[PBEsol] W4FeNiB4 in C2/m, +1.5% biaxial strain in the (100) plane: cell length a = 8.349 Å, b lattice parameter = 3.213 Å, c = 8.518 Å, volumetric mass density = 14.32 g cm⁻³, average nearest-neighbour interatomic distance = 2.098 Å, minimum first-shell distance around Ni = 2.099 Å
[PBEsol] Ba2CaWS6 in I4/m, -3% biaxial strain in the (001) plane: cell length a = 6.672 Å, c = 10.48 Å, volumetric mass density = 4.921 g cm⁻³, average nearest-neighbour interatomic distance = 2.532 Å, minimum first-shell distance around S = 2.328 Å, maximum first-shell S–neighbour separation r_max = 2.444 Å
[LDA] Sr2TiSnO6 in P4/mmm, at 8 GPa: cell length a = 5.501 Å, c = 3.905 Å, volumetric mass density = 6.152 g cm⁻³, average nearest-neighbour interatomic distance = 2.083 Å, minimum first-shell distance around O = 1.895 Å, maximum first-shell O–neighbour separation r_max = 1.995 Å
[rVV10] Ge5C7 in P3m1, at 1 GPa: cell length a = 2.972 Å, c = 18.53 Å, volumetric mass density = 5.238 g cm⁻³, average nearest-neighbour interatomic distance = 1.822 Å, minimum first-shell distance around Ge = 1.911 Å, maximum first-shell Ge–neighbour separation r_max = 2.572 Å
[PBE] HfZrC2 in P4/mmm: cell length a = 3.309 Å, c = 4.676 Å, volumetric mass density = 9.526 g cm⁻³, average nearest-neighbour interatomic distance = 2.338 Å
[r2SCAN] rock-salt AgCl: cell length a = 5.541 Å, volumetric mass density = 5.594 g cm⁻³, average nearest-neighbour interatomic distance = 2.771 Å, minimum first-shell distance around Ag = 2.771 Å, maximum first-shell Ag–neighbour separation r_max = 2.771 Å; vs expt.: a = 5.55 Å (298 K), density 5.56 g/cm³ (single crystal, 293 K)
[PBE] VMoN2 in P63/mmc: cell length a = 2.794 Å, c = 11.03 Å, volumetric mass density = 7.789 g cm⁻³, average nearest-neighbour interatomic distance = 2.094 Å
[PBE] MgCdZn2Te4 in Pm, -2.25% biaxial strain in the (001) plane: cell length a = 6.218 Å, b lattice parameter = 4.392 Å, c = 9.215 Å, volumetric mass density = 5.132 g cm⁻³, average nearest-neighbour interatomic distance = 2.698 Å, minimum first-shell distance around Zn = 2.665 Å
[PBEsol] In2Al5AsSb4P2 in Cm, -1% uniaxial strain along [100]: cell length a = 18.20 Å, b lattice parameter = 4.243 Å, c = 10.38 Å, volumetric mass density = 4.399 g cm⁻³, average nearest-neighbour interatomic distance = 2.520 Å, minimum first-shell distance around P = 2.387 Å
[PBE] GeTiCSn in Pmm2, -0.5% biaxial strain in the (001) plane: cell length a = 3.441 Å, b lattice parameter = 3.470 Å, c = 6.560 Å, volumetric mass density = 5.325 g cm⁻³, average nearest-neighbour interatomic distance = 2.222 Å, minimum first-shell distance around C = 2.020 Å
[PBEsol] InNbO4 in P-4m2, at 2 GPa: cell length a = 3.493 Å, c = 5.402 Å, volumetric mass density = 6.847 g cm⁻³, average nearest-neighbour interatomic distance = 2.012 Å
[LDA] Li2ClI in R-3m, -1.2% biaxial strain in the (10-10) plane: cell length a = 3.872 Å, c = 18.40 Å, volumetric mass density = 3.715 g cm⁻³, average nearest-neighbour interatomic distance = 2.631 Å, minimum first-shell distance around Cl = 2.568 Å, maximum first-shell Cl–neighbour separation r_max = 2.632 Å